{"formula": "rhombohedral LaAlO3", "sg": "#167", "case": "diffusion of interstitial manganese, path: the lowest for long-range travel along one line, charge 0", "xc": "HSE06", "remark": "rough, as the host's stress is far from linear; a rival form or path lies close; not checked against measurements", "migration volume (positive if pressure raises the barrier) [Å³]": 4.2}
{"formula": "cubic Y2O3", "sg": "Ia-3", "case": "Mn migration by the interstitial mechanism, path: the lowest for long-range travel, charge +3", "xc": "PBEsol", "remark": "depends on the cell's size; a rival form or path lies close; not checked against measurements", "migration volume (positive if pressure raises the barrier) [Å³]": -4.2}